First-principles data

| Formula | System | Method | Remark | Energy released on binding 4 free H atoms, EF = E_CBM of Si0.75Ge0.25 [eV] |
|---|---|---|---|---|
| near-interface V_Si-4H complex at SiO2 on Si0.75Ge0.25(110) coherently strained to Si | 2.9 Å into the Si0.75Ge0.25 from interface 1 | DFT-HSE06 | one site in one model; not checked against measurements | 10.28 |